Calculated properties

- MgF2 bulk phase (space group P42/mnm), etch reaction MgF2(s) + 2 NH3(g) → MgF2(NH3)2(g): ωB97M-V//r2SCAN+rVV10 (remark: only r2SCAN+rVV10 has a lab check's verdict) overall energy of reaction per atom etched 1.97 eV
- C (space group Fd-3m), Al on C's site, charge 0, spin 1/2, about C3v symmetry, nucleus: C with 3 C at 1.49 to 1.50 Å and 1 Al at 1.84 Å, with the most spin: DD-PBE0 on HSE06 geometries isotropic HFCC for ¹³C 36.7 MHz, ¹³C anisotropic hyperfine parameter b (A∥ = a + 2b) 39.5 MHz, spin density integrated over the atom's Voronoi cell 0.316 electrons